With one-shot HSE06 on r2SCAN+rVV10 orbitals and geometries, we obtain for a free-standing (100) slab of monoclinic (P21/c) HfO2 with 6 cation layers (2 H2O adsorbed on each surface per 27 Å² cell) (remark: not checked against measurements; sensitive to the arrangement of H; the k-mesh can miss a band edge) an ionisation energy (mean of both faces) of 7.91 eV, an electron affinity (mean of both faces) of 1.96 eV and a computed band gap (counting any surface states) of 5.9 eV. With HSE06 on r2SCAN+rVV10 geometries, we obtain for an isolated slab with 8 metal-atom layers built from bulk ferroelectric Pca21 Hf0.5Zr0.5O2 in the (011) orientation (polar axis c, Hf and Zr in alternate planes, with 1 × (O replaced by N on the positive face and O replaced by F on the negative face) per 37 Å² cell) (remark: not checked against measurements; the k-mesh can miss a band edge) an ionisation energy (polarization's positive face) of 6.57 eV, an ionisation energy (polarization's negative face) of 6.70 eV, an electron affinity (polarization's positive face) of 1.65 eV, an electron affinity (polarization's negative face) of 1.78 eV and a computed band gap (counting any surface states) of 4.9 eV. Calculations on a free-standing (110) film of 8 cation layers cut from polar orthorhombic (Pca21) ZrO2 (polar axis c, at -3% biaxial strain, bare) with one-shot HSE06 on r2SCAN+rVV10 orbitals and geometries (remark: this method missed its lab check; it may have no barrier to the lower form; only metastable; the k-mesh can miss a band edge) yield an ionisation energy (from the bulk band edge, face with the higher vacuum level) of 7.73 eV and an ionisation energy (from the bulk band edge, face with the lower vacuum level) of 6.86 eV.